HSE06 gives C at an interstitial site near the interface between (11-20)-oriented 4H-SiC and its SiO2 overlayer (0.7 Å into the amorphous SiO2 from interface 2, bonded to 1 C + 1 O at charge +2, bonded to 1 C + 1 O + 1 Si at charge -2) (remark: one site in one model) a total spin magnetic moment (q = +1) of 1 μ_B, a shortest interatomic distance from the C atom to a bonded neighbour, O, charge state +1 of 1.181 angstrom, a q_IAO(C), charge state +1 of 0.24 e and a Hirshfeld spin population of the most spin-polarized atom, O, charge state +1 of 0.35 μ_B. HSE06 predicts that N on Si's site with added H near the interface of SiO2 on Si0.75Ge0.25(001) strained to Si (depth in Si0.75Ge0.25 = 2.4 Å, relative to interface 1) (remark: one site in one model) has a total spin magnetic moment (q = -1) of 1 μ_B and a Hirshfeld spin population of the most spin-polarized atom, Si, charge state -1 of 0.28 μ_B.